[HSE06] Zn₂BeO₃ [Imm2]: calculated least direct gap = 3.60 eV
[HSE06] Mg₃MoN₄ [Pmn2₁]: calculated least direct gap = 4.33 eV, calculated band gap with spin-orbit coupling = 4.24 eV
[HSE06] SrBi₂Te₄ [R-3m]: calculated least direct gap = 1.26 eV
[HSE06] BaYCuS₃ [Cmcm]: calculated least direct gap = 2.40 eV, calculated band gap with spin-orbit coupling = 2.14 eV, density = 4.61 g/cm³, energy above competing phases = -58 meV/atom